Calculated properties

[MACE-MPA-0 (machine-learned potential)] monoclinic zirconia(001) surface (P2_1/c), 5.2 Å slab: surface energy = 0.92 J/m² [experiment: ZrO2 (monoclinic, P21/c): mean surface energy = 2.9 J/m² (surface enthalpy, hydrated surface, averaged over facets, calorimetry on nanoparticles)]
[DFT (PBE)] CdZn4S5(11-20) surface (R3m), 5.8 Å slab: ionization potential = 5.96 eV
[revPBE] Hf3TiN2 (Amm2), (010) surface, 15.0 Å film: calculated band gap = 0.00 eV
[PBEsol+D3] Al2In4As5P (P1) (remark: doubtful: it includes the strain energy of another functional's geometry): energy of formation = -0.27 eV per atom
[PET-OMAD-S (machine-learned potential)] TaNb3S8 (P2/m), neutral sulfur vacancy (site 1 of 4), pure-element reservoirs, 24-atom supercell (remark: doubtful: it includes the strain energy of another functional's geometry): defect formation energy = 2.48 eV
[PBE+D3(BJ)] Pt4S2SbSe5 (Cm), near configuration: shortest distance between the two Sb atoms = 3.026 Å
[vdW-DF-cx] Mg2Ni3Ga (R-3m), neutral gallium-on-nickel antisite defect, periodic cell with 24 atoms: density of states within about 0.4 eV of the Fermi level = 0.487 states/eV per atom
[MACE-MPA-0 (machine-learned potential)] RuPtO4(100) surface (Cmmm), 12.9 Å slab: surface energy = 0.99 J/m²
[HSE06 hybrid DFT] Cs2AgInCl6 double perovskite (Fm-3m): calculated widest gap near the Fermi level = 2.409 eV, calculated gap between filled and empty levels = 2.409 eV
[DFT-LDA] WMoS3Te (P3m1), antimony substitutional on tungsten, 1 out of 4 (remark: doubtful): net spin moment of the cell = 0.212 μB, largest spin moment on one atom = 0.037 μB
[DFT-LDA] trititanium pentoxide (Ti3O5) (Cmcm), (001) slab, 4.9 Å slab: mean distance to the nearest neighbour = 1.839 Å, distance between the film's outermost nuclei = 3.076 Å, shortest distance between two atoms = 1.774 Å
[vdW-DF-C09] α-molybdenum disilicide(110) surface, 6.8 Å slab: surface energy = 2.69 J/m²
[DFT (PBE)] Sc2InGaO6 (R3): volume = 11.8 Å³ per atom
[DFT (PBE)] Ir2PtNiSi4 (Pm): lattice constant a = 5.419 Å, lattice constant b = 3.494 Å, lattice constant c = 6.013 Å, β of the conventional cell = 90.17 °
[DFT-LDA] SnGe3 (Cm), neutral tin-on-germanium antisite defect (site 2 of 9), 24-atom supercell, Sn-rich conditions: defect formation energy = 0.11 eV
[DFT (PBE)] C40 TaSi2 (P6222), (0001) surface, 11.0 Å film: density of states within about 0.2 eV of the Fermi level = 0.741 states/eV per atom
[RPBE] InAl3, (0001)-oriented slab, film thickness ~8 Å (remark: doubtful): density of states within about 0.2 eV of the Fermi level = 0.526 states/eV per atom
[rev-vdW-DF2] WMo3S4Te4 (Pm), antimony substitutional on molybdenum (site 3 of 3), 1 out of 6: lattice constant a = 5.914 Å, lattice constant b = 3.377 Å, lattice constant c = 13.62 Å, mean distance from the doped site to its 6 nearest neighbours = 2.801 Å, change in volume per atom = 4.050 %
[PBE+D3(BJ)] Ga2TeSe (P6_3mc), two-dimensional (2D) nanosheet, 1 layer thick (remark: doubtful): ionization potential = 5.06 eV
[DFT (PBEsol)] Lu2AlGaB8 (Amm2), neutral boron vacancy (site 1 of 5), periodic cell with 24 atoms: density of states within about 0.4 eV of the Fermi level = 0.187 states/eV per atom
[DFT (PBE)] Ag2Ni3Sn2 (C2/m): density of states within about 0.2 eV of the Fermi level = 0.615 states/eV per atom
[r2SCAN meta-GGA] Cd5ZnSeTe5 (P3m1), antimony substitutional on tellurium (site 4 of 5), 1 out of 15: lattice constant a = 4.509 Å, lattice constant c = 22.46 Å, mean distance from the doped site to its 4 nearest neighbours = 2.764 Å, change in volume per atom = -0.263 %
[revTPSS] yttrium dialuminide (YAl2) (Fd-3m), germanium substitutional on aluminum, 1 out of 16 (remark: doubtful: it includes the strain energy of another functional's geometry): substitution energy = -0.38 eV
[DFT (PBEsol)] TaNbCo4 (F-43m), neutral cobalt-on-niobium antisite defect, periodic cell with 24 atoms (remark: doubtful): net spin moment of the cell = 8.713 μB